Calculated properties

aqueous oxidation of the Si-Si bond of Si(OSiH3)(SiH3)2-SiH3 (a cluster model of silicon under its native oxide) by H2O2, 3 further explicit waters, etchant at 1 mol/L, multistep oxidation | ωB97M-V/SMD//B3LYP-D4 (remark: this method missed its lab check) | free energy of the pre-reaction complex with respect to the isolated reactants at 25 °C: 30.3 kJ mol⁻¹ | Gibbs free energy of the intermediate (adduct) relative to the separated reactants at 25 °C: 84.0 kJ mol⁻¹ | Gibbs free energy of TS2 (Si–O formation, Si–Si and O–O cleavage, H transfer) relative to the separated reactants at 25 °C: 109.9 kJ mol⁻¹ | Gibbs free energy of the product complex relative to the separated reactants at 25 °C: -489.6 kJ mol⁻¹
ZnInGaO4 (IGZO) (R3m), vanadium-on-Ga substitution | r²SCAN with HSE06 band edges (remark: less sure for a partly filled d or f shell; the host's gap may be too narrow; this method missed its lab check) | (+/2+) charge transition level above the VBM: 1.70 eV | (+/2+) charge transition level below the CBM: 1.33 eV | (0/+) charge transition level above the VBM: 2.66 eV | (0/+) charge transition level below the CBM: 0.37 eV